monoclinic Ca2Rh2Sb (C2/c, monoclinic) / r²SCAN (remark: metallic, and in good metals electrons carry most of the heat) / bulk over shear modulus 2.36 / longitudinal sound speed 4.48 km/s / transverse sound speed 2.33 km/s / mean sound speed 2.61 km/s / Debye temperature 278 K / minimum lattice thermal conductivity 0.65 W/(m K)